Simulation summary

HfVS4 (P2/m)
functional: PBE+D3(BJ)
mean layer spacing: 5.582 Å

m-GaTe
functional: PBE+D3(BJ)
mean layer spacing: 7.301 Å

NiPS3 (C2/m)
functional: PBE+D3(BJ)
remark: not the ground state
mean layer spacing: 6.165 Å

PtPdSe2S2 (Pc), ultrathin sheet, 2 layers
functional: rev-vdW-DF2
remark: doubtful: the result may have an error that comes from the set-up or the analysis
mean layer spacing: 7.894 Å

InSb3SeTe5 (Pm)
functional: PBE+D3(BJ)
mean layer spacing: 9.759 Å

ordered Hf0.5Zr0.5S2 (C2/m)
functional: r2SCAN+D3(BJ)
mean layer spacing: 5.860 Å

ordered W0.5Mo0.5SSe (Pm)
functional: r2SCAN+D3(BJ)
mean layer spacing: 6.391 Å

Bi2Sb2Te5Se (Cm)
functional: PBE+D3(BJ)
mean layer spacing: 9.950 Å

PtSSe (P21/m)
functional: PBE+D3(BJ)
mean layer spacing: 4.767 Å

BiSb5Te9 (Cm)
functional: r2SCAN+D3(BJ)
mean layer spacing: 10.34 Å

SrPbBr2I2 (C2/m)
functional: PBE+D3(BJ)
mean layer spacing: 6.764 Å

ordered Zr0.5Ti0.5AsBr (P2/m)
functional: PBE+D3(BJ)
mean layer spacing: 6.116 Å

MoReSe4 (Cm)
functional: PBE+D3(BJ)
mean layer spacing: 6.386 Å

ZrSnS4 (P2/m)
functional: PBE+D3(BJ)
mean layer spacing: 5.702 Å

MoReS4 (Pm)
functional: r2SCAN+D3(BJ)
mean layer spacing: 6.114 Å

Mo4S3Te5 (Pm)
functional: PBE+D3(BJ)
mean layer spacing: 12.80 Å

ordered W0.5Mo0.5S2 (Cm)
functional: r2SCAN+D3(BJ)
mean layer spacing: 6.159 Å

BiNbS2Se2 (Pm)
functional: PBE+D3(BJ)
mean layer spacing: 5.703 Å

ordered GaSe0.625S0.375 (Cm)
functional: PBE+D3(BJ)
mean layer spacing: 7.864 Å

WSSe (Cm)
functional: PBE+D3(BJ)
mean layer spacing: 6.238 Å

NbMoS4 (Cm)
functional: PBE+D3(BJ)
mean layer spacing: 5.842 Å

ZrPt2Se3Te3 (Cm)
functional: r2SCAN+D3(BJ)
mean layer spacing: 6.035 Å

ZrSn2PtSe8 (P2/m)
functional: r2SCAN+D3(BJ)
mean layer spacing: 6.182 Å

ordered In0.5Ga0.5Se (Pm)
functional: PBE+D3(BJ)
mean layer spacing: 8.128 Å